DFT results

We ran DD-RSH-CAM on a Se-for-S substitution in Ca2SCl2 [R-3m] (1 in every 7 substituted) and found that its calculated largest eigenvalue gap in the neighborhood of the Fermi level is 6.064 eV and its calculated gap between the highest occupied and lowest unoccupied levels is 6.064 eV.
We ran HISS on CsKZnSn [P21/m] (remark: doubtful) and found that its calculated largest eigenvalue gap in the neighborhood of the Fermi level is 0.496 eV and its calculated gap between the highest occupied and lowest unoccupied levels is 0.496 eV.